DFT results

1. Mg₂Zn₃CdO₆ [Cm, No. 8]: DFT (LDA) calculated energy band gap 0.99 eV
2. CoFe, (001) thin film, approximately 8 Å thick, {110} in cubic notation: DFT-PBE calculated energy band gap 0.00 eV
3. AlInGa₂O₆ [R3, No. 146]: DFT-PBE calculated energy band gap 2.36 eV
4. NaLiGa₂Te₄ [I4̄, No. 82]: HSE06@PBE calculated energy band gap 2.38 eV